When a surface Zr atom (bonded to 5 F and 3 O; 1.8 Å below the surface's top heavy atom; one of 3 alike) of fluorinated (1̄11) surface of monoclinic ZrO₂ with 18.0 F atoms per nm² is calculated with PBEsol ΔSCF on r2SCAN+rVV10 geometries (remark: its lab check passed, but had no case like this; the surface is metastable, as it has a lower form; its calibration, in a metal, may not carry over; less sure for a transition metal in a compound), the Zr 3d5/2 binding energy (referenced to the vacuum level, calibrated to one measured line) is 189.35 eV.
When a Zr atom (in C12H34N4Zr; bonded to 4 N, and to O of the surface) of reacted Zr(NEtMe)4 (turned into C12H34N4Zr (with H2 from the slab, on O)) on OH-terminated α-cristobalite SiO₂(101) bearing 4.9 single Si–OH groups per square nanometer (adsorbed at an areal density of 0.61/nm²) is calculated with PBEsol ΔSCF on r2SCAN+rVV10 geometries (remark: its lab check passed, but had no case like this; its calibration, in a metal, may not carry over; other products may be lower; less sure for a transition metal in a compound), the zirconium 3d5/2 ionisation energy referred to the adsorbate-free surface's vacuum level after calibration against a single measured line is 186.55 eV.